DFT results

Crystal	Case	Functional	Remark	Stretched C-H bond length in the TS geometry (bond breaking) [Å]	Imaginary frequency of the transition state (magnitude, rigid slab) [cm-1]	net Bader charge of the adsorbate at the transition state [e]	ZPE correction to the forward barrier [eV]
decomposition of surface-bound Ir(CH2CHCH2)(CO)3 to surface-bound Ir(CH2CHCH)(CO)3 and H on Ir(111) with 7.4 coadsorbed O atoms per nm²	1.61 nm² cell	rev-vdW-DF2	the barrier may be far too high, as the path may not begin at the reactant's lowest pose	1.54	704	-0.11	-0.15
CH3NH2* → CH2NH2* + H* on η2-CuAl(001) (Al/Cu-terminated, axis convention b < c < a)	-	rev-vdW-DF2	-	1.53	1256	-0.63	-0.19
CH3NH2(ads) → CH2NH2(ads) + H(ads) on Al-terminated NiAl(100)	-	rev-vdW-DF2	-	1.47	1334	-0.80	-0.21
the reaction Me-amd* → CH3NC(CH3)NCH2* + H* on Ru(10-15) precovered with 17.7 Si per nm²	1.35 nm² cell, Me-amd: N,N'-dimethylacetamidinate	rev-vdW-DF2	the surface itself rearranges; the layer is metastable; a lower path, on which other bonds change too, may exist	1.98	587	-1.50	-0.21